{"formula": "Ti-O hydrolysis TS in water, Ti(OH)3-OTi(OH)3 cluster model of TiO2", "case": "no further explicit waters, etchant at 1 mol/L, hydrolysis; at this point: Ti-O breaks", "xc": "B3LYP-D4/C-PCM", "Ti-O bond distance (bond to the leaving group) [Å]": 2.867, "magnitude of the unstable-mode frequency [cm^-1]": 75}
{"formula": "Ti(OH)3-OTi(OH)3 cluster model of TiO2 at the second transition state of Ti–O cleavage by F⁻(aq)", "case": "no further explicit waters, etchant at 1 mol/L, a path on which the metal first binds the new group; at this point: Ti-O breaks", "xc": "B3LYP-D4/C-PCM", "Ti-O bond distance (bond to the leaving group) [Å]": 2.944, "magnitude of the unstable-mode frequency [cm^-1]": 83}
{"formula": "the third transition state in the aqueous cleavage of the Ti-O bond of Ti(OH)3-OTi(OH)3 (a cluster model of TiO2) by HF2⁻", "case": "3 further explicit waters, etchant at 1 mol/L, a path on which the metal first binds the new group; at this point: Ti-O breaks", "xc": "B3LYP-D4/C-PCM", "Ti-O bond distance (bond to the leaving group) [Å]": 3.253, "magnitude of the unstable-mode frequency [cm^-1]": 34}